DFT results

detailed balance with unit sticking on r2SCAN+rVV10//rev-vdW-DF2 gives cyclo[C(CH3)(SiCl3)CHCHCHCH]* on ZrSi2(021), Si termination, indexed with c < a < b (remark: the same calculation in rev-vdW-DF2 missed its lab check on binding energies) a log10 of the desorption rate constant in s⁻¹ (200 °C) of 5.8, a log10 of the desorption rate constant in s⁻¹ (300 °C) of 8.0 and a log10 of the desorption rate constant in s⁻¹ (400 °C) of 9.6.

HSE06 gives V_As near the In0.5Ga0.5As/InP(001) interface, with the In0.5Ga0.5As pseudomorphic (at a depth of 0.8 Å in the In0.5Ga0.5As from interface 1, with 1 Ga + 3 In as nearest neighbors) (remark: one site in one model; not converged with the cell's size; this method missed its lab check) an effective correlation energy U (charge -1) of 0.53 eV and an effective correlation energy U (charge -2) of 0.14 eV.

HSE06 predicts that Ta on Ga's site in zinc-blende GaAs [F-43m] (charge 0, spin 1, about Td symmetry, nucleus: As with 3 Ga at 2.46 Å and 1 Ta at 2.52 Å, 2.52 Å from the atom with the most spin, mean of 4 alike) (remark: the isotropic part lacks core polarization; in a test radical the isotropic part was over 25% off the all-electron value) has a principal ⁷⁵As hyperfine value (smallest in size) of -46.0 MHz, a principal ⁷⁵As hyperfine value (middle in size) of -46.0 MHz and a principal ⁷⁵As hyperfine value (largest in size) of -54.2 MHz.

ωB97M-V/SMD//B3LYP-D4 predicts that the aqueous oxidation of the Si-Si bond of SiH2-SiH2 in the ring SiH2(SiH2)4 (a cluster model of amorphous silicon) by peracetic acid (3 extra explicit H2O, [etchant] = 1 M, multistep oxidation pathway) (remark: this method missed its lab check; the change with temperature is unreliable) has a Gibbs energy barrier at 80 °C (largest rise from the reactants or any minimum reached first) of 115.3 kJ/mol and a log10 of the Eyring rate per bond in s⁻¹ (80 °C, 1 mol/L of etchant) of -4.2.